Calculated properties

formula & system & theory & intrinsic atomic orbital partial charge on silver [e] & intrinsic atomic orbital charge on the acetate ligand [e] & intrinsic atomic orbital (IAO) charge of the hydroxo ligand [e] & most positive H atomic charge (IAO) [e] \\
\hline
aqueous [Ag(C2H3O2)(OH)]⁻ & linear, singlet, ligand bound by 1 carboxyl O; ligand, in any protonation state: acetate & ωB97M-V/SMD//B3LYP-D4 with no outer waters & 0.65 & -0.83 & -0.81 & 0.365 \\